{"formula": "HgFe2Cl6", "sg": "#14", "xc": "r2SCAN+U+rVV10", "volume magnetization μ_0M [T]": 0.048}